LDA gives HfTaSi2 [P4/mmm] (on the lattice of HfTaAl2) an electronic density of states near the Fermi level (within about 0.2 eV) of 0.647 states/eV per atom. mBEEF gives Sn4Te5 [I4/m] an electronic density of states near the Fermi level (within about 0.2 eV) of 0.601 states/eV per atom. BEEF-vdW gives CaPdAlSi2 [I-4m2] an electronic density of states near the Fermi level (within about 0.2 eV) of 0.224 states/eV per atom. PBEsol gives B2 LuZn an electronic density of states near the Fermi level (within about 0.2 eV) of 0.847 states/eV per atom and an average Fermi velocity of 3.998 10⁵ m/s. vdW-DF3-opt2 gives HfZrAg2 [P4mm] an electronic density of states near the Fermi level (within about 0.2 eV) of 0.543 states/eV per atom and an average Fermi velocity of 4.774 10⁵ m/s. MS-PBEl gives Mo2CrMn3 [R-3m] (+0.5% (0001) biaxial strain) an electronic density of states near the Fermi level (within about 0.2 eV) of 1.321 states/eV per atom, an E_strain of 0.512 meV/atom and an avg. in-plane stress (+ = tension) of 2.021 GPa. r²SCAN+SOC gives TaCo2Ni [P4/mmm] (keeping the TaRh2Ni lattice) an electronic density of states near the Fermi level (within about 0.2 eV) of 0.348 states/eV per atom, a maximum spin magnetic moment on a single atom of 0.871 Bohr magnetons and a max. abs. orbital moment on a single atom of 0.037 Bohr magnetons. HSE06 predicts that Mg2Y3Li [P4/mmm] has an electronic density of states near the Fermi level (within about 0.2 eV) of 0.979 states/eV per atom. HSEsol gives Zr3Cd3Cu2 [P-62m] (keeping the Zr3Au3Cu2 lattice) an electronic density of states near the Fermi level (within about 0.2 eV) of 0.802 states/eV per atom. HSE06 predicts that MnPtCu2 [I4/mmm] (+4.5% uniaxial deformation along [110], cell otherwise fixed) has an electronic density of states near the Fermi level (within about 0.2 eV) of 0.272 states/eV per atom, a spin polarisation near the Fermi level of -22.80 %, a maximum spin magnetic moment on a single atom of 4.425 Bohr magnetons, an E_strain of 17.89 meV/atom and a σ (uniaxial, tension positive) of 8.542 GPa. r2SCAN gives Ta2ZnC [R-3m] an electronic density of states near the Fermi level (within about 0.2 eV) of 0.246 states/eV per atom, an average Fermi velocity of 4.053 10⁵ m/s, an orientationally averaged unscreened plasma frequency of 2.965 eV, a ħω_p,ab of 2.791 eV, a free-carrier plasma energy in the c direction of 3.285 eV and a direction-averaged resistivity scaling figure of merit (ρ0λ) of 30.54 10⁻¹⁶ Ω m². AM05 gives Au5Pb [R32] an electronic density of states near the Fermi level (within about 0.2 eV) of 0.280 states/eV per atom. LDA predicts that YZn3Ni2 [Cmmm] has an electronic density of states near the Fermi level (within about 0.2 eV) of 0.574 states/eV per atom. LDA (VWN) predicts that β1-Cu3Al [Fm-3m] (-1% biaxial strain in the (111) plane) has an electronic density of states near the Fermi level (within about 0.2 eV) of 0.262 states/eV per atom and an average Fermi velocity of 11.85 10⁵ m/s. PBEsol gives Ni3InSn2 [P6/mmm] ((0001) plane strained biaxially by +3%, remaining dimensions unchanged) an electronic density of states near the Fermi level (within about 0.2 eV) of 0.389 states/eV per atom, an E_strain of 25.76 meV/atom and an avg. in-plane stress (+ = tension) of 7.501 GPa. HSE06 predicts that Nb3Au2 [I4/mmm] (+2.4% (001) biaxial strain) has an electronic density of states near the Fermi level (within about 0.2 eV) of 0.514 states/eV per atom, an E_strain of 18.41 meV/atom and an avg. in-plane stress (+ = tension) of 6.805 GPa. HSE06 predicts that ordered Fe3Sn0.5Ge0.5 [P4/mmm] has an electronic density of states near the Fermi level (within about 0.2 eV) of 0.308 states/eV per atom, a spin polarisation near the Fermi level of -36.35 % and a maximum spin magnetic moment on a single atom of 3.082 Bohr magnetons. LDA predicts that ordered Zr0.75Ti0.25Si [Pm] has an electronic density of states near the Fermi level (within about 0.2 eV) of 0.273 states/eV per atom. LDA gives SrTiN2 [R-3m] an electronic density of states near the Fermi level (within about 0.2 eV) of 0.066 states/eV per atom, a Hill shear modulus of 128.5 GPa, a modulus of elasticity (Hill average) of 313.3 GPa, a C11 of 331.7 GPa, a C12 of 100.7 GPa and a C13 of 95.06 GPa. r²SCAN+SOC gives ZrOsSn [P-62m] an electronic density of states near the Fermi level (within about 0.2 eV) of 0.376 states/eV per atom. r²SCAN-L gives Hf2TiRh [P4/mmm] an electronic density of states near the Fermi level (within about 0.2 eV) of 1.223 states/eV per atom. r2SCAN predicts that Sn3Si7 [I-4m2] (+1.5% uniaxial strain along [110]) (remark: doubtful: the average over energy may be far from the value at the Fermi level itself, and can even change the other way) has an electronic density of states near the Fermi level (within about 0.2 eV) of 0.119 states/eV per atom. LAK predicts that Ba2AuTlO4 [P4/mmm] has an electronic density of states near the Fermi level (within about 0.2 eV) of 0.026 states/eV per atom. PBEsol gives YPd2Al [P63/mmc] (+3.38% shear strain between [11-20] and [1-100]) an electronic density of states near the Fermi level (within about 0.2 eV) of 0.558 states/eV per atom, an E_strain of 2.456 meV/atom and a shear stress of 1.286 GPa. LDA gives Ti2ZrS5Se [P3m1] an electronic density of states near the Fermi level (within about 0.2 eV) of 0.169 states/eV per atom. HSE06 gives Cu2Al [Cmcm] an electronic density of states near the Fermi level (within about 0.2 eV) of 0.242 states/eV per atom. HSE06 gives Ti3Rh2Pt [P4/mmm] an electronic density of states near the Fermi level (within about 0.2 eV) of 0.841 states/eV per atom. HSE06 gives CaAuInGa [C2/m] (P = 3 GPa) an electronic density of states near the Fermi level (within about 0.2 eV) of 0.238 states/eV per atom. r2SCAN gives W4RhAl5 [P4/m] an electronic density of states near the Fermi level (within about 0.2 eV) of 0.556 states/eV per atom. r2SCAN predicts that CuZr2N [R-3m] has an electronic density of states near the Fermi level (within about 0.2 eV) of 0.374 states/eV per atom, an average Fermi velocity of 4.195 10⁵ m/s, an orientationally averaged unscreened plasma frequency of 3.594 eV, a ħω_p,ab of 3.670 eV, a free-carrier plasma energy in the c direction of 3.438 eV and a direction-averaged resistivity scaling figure of merit (ρ0λ) of 17.87 10⁻¹⁶ Ω m². r2SCAN gives Y4SbS3 [Cmmm] an electronic density of states near the Fermi level (within about 0.2 eV) of 0.371 states/eV per atom. r2SCAN gives TaNbMo3 [R3m] an electronic density of states near the Fermi level (within about 0.2 eV) of 0.482 states/eV per atom, an orientationally averaged unscreened plasma frequency of 6.352 eV, a ħω_p,ab of 6.646 eV, a free-carrier plasma energy in the c direction of 5.717 eV, a direction-averaged resistivity scaling figure of merit (ρ0λ) of 9.489 10⁻¹⁶ Ω m² and a resistivity–mean free path product in the basal plane of 8.695 10⁻¹⁶ Ω m².